DFT results

* Ta3B4 in Immm: r²SCAN + Boltzmann transport (remark: this method missed its lab check) a-axis phonon-limited resistivity at 673 K 21.3 μΩ cm, phonon-limited electrical resistivity along b at 673 K 27.8 μΩ cm, electron-phonon resistivity at 673 K along [001] 30.7 μΩ cm, orientationally averaged phonon-limited resistivity at 673 K 26.0 μΩ cm